1. near-interfacial V_O in an amorphous Al2O3/InGaZnO4 bilayer, both layers amorphous, mixed In/Zn coordination (2 In, 2 Zn), 5.1 Å inside a-InGaZnO4 from interface 2: hybrid DFT (HSE06) (remark: one site in one model; a metastable level; the glass itself may hold the carrier; not converged with the cell's size; this method missed its lab check) transition level above valence band of amorphous InGaZnO4 (+1/0) 2.02 eV, transition level below conduction band of amorphous InGaZnO4 (+1/0) 0.60 eV, transition level above valence band of amorphous Al2O3 (+1/0) 1.94 eV, transition level below conduction band of amorphous Al2O3 (+1/0) 3.50 eV
2. wurtzite AlN co-doped with Ca (16.7% of cation sites) and Hf (16.7% of cation sites), (0001) film, equibiaxial strain -1%, one SQS realization, cell contents Al32Ca8Hf8N48: r²SCAN+rVV10 effective coordination number of N 3.5, mean bond length of N 1.938 Å